Calculated properties

compound; space group; functional; calculated bandgap [eV]
ScInAl2N4; P2/m, no. 10; DD-r2SCANH; 3.21